With r²SCAN+rVV10, we obtain for rutile TiO2 with 2 Al_Ti and 1 V_O per 8-f.u. cell (most stable configuration found, (110)-oriented film, +1% in-plane biaxial strain, Cm symmetry) (remark: not checked against measurements) a fractional contribution of oxygen to the valence band edge of 0.98, a Ti weight at the conduction band minimum (CBM) of 0.88 and an O weight at the conduction band minimum (CBM) of 0.09.